wurtzite GaN (P63mc), vacancy of N, charge 0, spin 1/2, about Cs symmetry, nucleus: Ga with 3 N at 1.95 to 1.96 Å, with the most spin by r2SCAN on HSE06 geometries -> quadrupole coupling eQVzz/h of ⁶⁹Ga 27.2 MHz, net spin on the atom (in its Voronoi cell) 0.150 electrons